DFT results

| formula | space group | system | functional | density of states at the Fermi level [states/(eV atom)] |
|---|---|---|---|---|
| WC | #187 | freestanding 4.12-nm-thick (0001)-oriented thin film, 29 atomic layers, symmetric W termination | PBEsol + non-self-consistent spin-orbit coupling on rescaled r²SCAN geometries | 0.178 |